Computed values

Formula & Symmetry & Case & Functional & Remark & Result \\
\hline
monoclinic ordered Ga$_{0.125}$Al$_{0.875}$N & No. 8 & iridium on the aluminum site, chemically ordered alloy, 4b site, 4 N neighbors, mean bond length 1.89 Å & DFT-HSE06 & - & nearest-neighbour Ir–N distance, charge state -1 2.10 Å; distance of the Ir atom from the lattice site, charge -1 0.12 Å; nearest-neighbour Ir–N distance, charge state -2 1.99 Å; distance of the Ir atom from the lattice site, charge -2 0.44 Å; nearest-neighbour Ir–N distance, charge state -3 2.07 Å; distance of the Ir atom from the lattice site, charge -3 0.57 Å \\
the reaction Ir(cyclo[C(CH2)CHCHCHCH])* → Ir* + cyclo[C(CH2)CHCHCHCH]* on Ir(211) precovered with 3.7 O per nm² & - & 1.09 nm² cell & rev-vdW-DF2 & this method missed its lab check on clean surfaces' barriers; the barrier may be far too high, as the path may not begin at the reactant's lowest pose; the layer rearranges into a higher form than its reference, and a lower one may exist; the clean surface was searched harder than the layer; DFT didn't follow the whole path; it binds differently on the clean surface & transition-state energy relative to that on the clean surface, both referenced to the gas phase 1.67 eV \\
a-InGaZnO (In:Ga:Zn = 1:3:2) & - & Ga atom (bonded to 4 O at 1.83 to 1.94 Å), defect-free, melt-quenched sample 6 & LAK on r²SCAN geometries & such values missed their lab check; a learned potential made the glass & ⁷¹Ga quadrupolar coupling constant C_Q 21.6 MHz \\
zinc-blende boron nitride & - & manganese on the boron site, q = 0, S = 2, ~D$_{2d}$ & r²SCAN on HSE06 geometries & the ground state is unsure & spin population summed over all B atoms 0.21 electrons; spin population summed over all Mn atoms 3.42 electrons; spin population summed over all N atoms 0.38 electrons \\
dried a-SiO$_{2}$ with strained, exposed Si atoms and 1.4 free OH groups per nm² & - & N atom (bonded to 2 C and Ta, and to Si of the surface; one of 2 alike) of intact adsorbed Ta(NMe2)5, adsorbed at an areal density of 0.69/nm² & PBEsol ΔSCF on r²SCAN+rVV10 geometries & its lab check passed, but had no case like this; one small patch, and a learned potential made the glass; the surface is metastable, as it has a lower form; at best metastable, as a reacted form is lower & E$_{B}$(N 1s) (adsorbate-free surface E$_{vac}$ = 0, calibrated to one experimental line) 404.57 eV \\
wurtzite GaN & P63mc & Ca on Ga's site next to interstitial F, charge -1, spin 1/2, about C1 symmetry, nucleus: N with 4 Ga at 1.94 to 1.96 Å, 2.72 Å from the atom with the most spin & DD-PBE0 on HSE06 geometries & the sign means little, as η is near 1 & ¹⁴N quadrupole coupling constant e²qQ/h -0.24 MHz \\
amorphous Ga-Zn mixed oxide with a molar Ga-to-Zn ratio of 1:1 & - & O atom (bonded to 1 Ga and 3 Zn at 1.89 to 2.08 Å), defect-free, melt-quenched sample 4 & LAK on r²SCAN geometries & such values missed their lab check; a learned potential made the glass & C_Q (e²qQ/h) of ¹⁷O -2.63 MHz \\
Mg/Hf co-substituted wurtzite AlN with cation-site fractions of 16.7% Mg and 16.7% Hf & - & -3% biaxially strained (0001) film, disorder represented by a single Al$_{32}$Mg$_{8}$Hf$_{8}$N$_{48}$ SQS, concerted polarization flip through the flat-layered hexagonal structure & DFT-r2SCAN & the same calculation in r2SCAN+rVV10 missed its lab check; real films switch at far lower fields & intrinsic coercive field from the maximum slope of the switching path, forward 38.3 MV/cm; intrinsic switching field from the maximum slope of the energy path, backward 38.0 MV/cm \\
the third intermediate in the aqueous cleavage of the Si-N bond of Si(NHSiH3)2(NH2)-NH2 (a cluster model of silicon nitride) by H2PO4⁻ & - & 3 further explicit waters, etchant at 1 mol/L, associative path; at this point: adduct & B3LYP-D4/C-PCM & - & length of the Si–N bond to the leaving group 1.973 Å; silicon–oxygen distance in the new bond 1.667 Å; ∠(new bond, bond to LG) 88 ° \\
InGaZnO4 (R3m) with W on 4% of the Zn sites (4.9×10²⁰ cm⁻³) & - & crystal with Ga and Zn in separate layers, periodic array of neutral dopants, at the undoped r2SCAN lattice, site symmetry 3m, no spin-orbit coupling & DFT-r2SCAN & not checked against measurements & Fermi level relative to the conduction band minimum 1.121 eV \\
splitting of Si(OSiH$_{3}$)(OH)F-OSiH$_{3}$ (model cluster for SiO$_{2}$) at its Si–O bond by aqueous HF with two etchant molecules taking part & - & explicit solvation by 3 extra waters, 1 molar etchant in preassociated form, associative channel & LC-ωPBE-D3(BJ)/SMD//B3LYP-D4 & this method missed its lab check & product-complex free energy at 25 °C, referenced to the free reactants 19.1 kJ/mol \\
monoclinic zirconia & No. 14 & strontium on the zirconium site next to an oxygen monovacancy, ground-state configuration in each charge state & DFT-r2SCAN & not checked against measurements & relaxation volume in charge state 0 8.0 Å3; slope of the defect formation energy versus biaxial strain in the (001) plane (tensile positive) for charge state 0 -138 meV/%; strain coefficient of the formation energy for uniaxial stress along [100], tension positive, charge state q = 0 -33 meV/% \\
amorphous In-Zn mixed oxide with a molar In-to-Zn ratio of 1:3 & - & Zn atom (bonded to 4 O; 2.60 Å from the defect) at an O vacancy holding one H (charge -1; as H on metal; the missing O was bonded to 2 In and 2 Zn; nearest metals Zn at 1.9 Å, In at 1.9 Å, Zn at 2.1 Å, In at 2.4 Å and Zn at 2.7 Å) & DFT-r2SCAN & not checked against measurements; a learned potential made the glass; it may ionize in a larger cell; metals trap two of the electrons, and in HSE06 such forms are almost never as stable as charge +1; without the cell's charged background, about 0.2 eV higher per unit of positive charge; with the core hole its sign may differ & initial-state chemical shift of the Zn 1s binding energy from its mean in the defect-free film -0.15 eV; defect-induced initial-state shift in the Zn 1s binding energy of the same atom 0.11 eV \\
Ga$_{2}$O$_{3}$ with an amorphous structure & - & O atom (bonded to 3 Ga; 3.34 Å from the defect) at interstitial H (charge -1; as a hydroxyl; nearest metals Ga at 2.5 Å, Ga at 2.5 Å, Ga at 2.8 Å, Ga at 2.9 Å and Ga at 3.1 Å) & LAK on r²SCAN geometries & such values missed their lab check; a learned potential made the glass; metals trap two of the electrons & C_Q (e²qQ/h) of ¹⁷O 5.16 MHz \\
reaction AlH3(N(CH3)3)* → AlH2(N(CH3)3)* + H* on Al-terminated Al3Ti(110) precovered with 10.0 Cl per nm² & - & simulation cell of 1.4 nm² in the surface plane & harmonic transition-state theory on rev-vdW-DF2 & this method missed its lab check on clean surfaces' barriers; the layer has a lower arrangement that the search missed; the surface itself rearranges; the layer rearranges into a higher form than its reference, and a lower one may exist; may include a further rebuilding of the surface; any barrier to entering the layer is left out; no saddle, and the path may rise further; may be too fast, as any rise to the separated fragments isn't counted & log10(reaction probability per collision from the gas) at 300 °C, site blocking by the layer ignored -0.4 \\
corundum (alumina) & - & hafnium on the aluminum site next to the oxygen self-interstitial, charge 0, spin 1/2, about C1 symmetry, nucleus: Al with 6 O at 1.84 to 2.00 Å, 1.84 Å from the atom with the most spin & r²SCAN on HSE06 geometries & this charge is never the stable one & ²⁷Al quadrupolar coupling constant 4.13 MHz; Voronoi spin population of the atom -0.007 electrons \\